| formula | symmetry | system | method | remark | result |
|---|---|---|---|---|---|
| B2CS | #122 | - | DFT (PBEsol) | - | effective mass of electrons 0.35 m_e |
| BaMg2P2O8 | #147 | - | DFT (PBEsol) | without LO-TO splitting | highest optical phonon frequency at Γ 1164 cm^-1 |
| MoSnS2Se2 | #187 | - | rVV10 | doubtful: it relaxed to a cell whose proportions differ from the given one's by over 8% | atomic volume 22.2 Å3/atom |
| Hf3Nb5Ru4 | #139 | - | HISS | - | electronic DOS in a window of about ±0.4 eV centered on the Fermi energy 0.361 states/eV per atom; ΔH_mix relative to Hf2Ru (P4/mmm) and Nb2Ru (P4/mmm) 43.74 meV/atom |
| K2CoF2Br2 | #12 | - | r2SCAN+rVV10 | - | total magnetic moment per atom 0.43 μ_B/atom |
| RbCuS | #139 | - | HSE06 hybrid DFT | - | effective mass of electrons 0.52 m_e |
| Y2PdRh | P4/mmm | - | r2SCAN meta-GGA | - | mass per unit volume 7.770 g/cc; mean nearest-neighbour distance 2.978 angstrom; cell parameter a 3.438 angstrom; cell parameter along the c axis 6.998 angstrom; average distance from the Rh site to its 8 nearest neighbors 2.960 angstrom |
| NbPtGa | F-43m | - | DFT-LDA | without LO-TO splitting | highest optical phonon frequency at Γ 218 cm^-1 |
| SrHf2Pt2 | #139 | - | vdW-DF-C09 | doubtful: it includes the strain energy of another functional's geometry | ΔHf -0.83 eV atom⁻¹ |
| TlAlNP | #26 | - | PET-OMAD-S (machine-learned potential) | - | wavenumber of the lowest-lying optical phonon at the Brillouin zone centre (negative if imaginary) 48.89 cm^-1 |
| Ca2HfTiSb4 | #10 | - | DFT (PBEsol) | - | atomic volume 26.1 Å3/atom |
| MgIn2SnO6 | #146 | +0.5% uniaxial strain along [1-100] | HSE06 hybrid DFT | - | calculated direct gap Eg,dir 3.497 eV |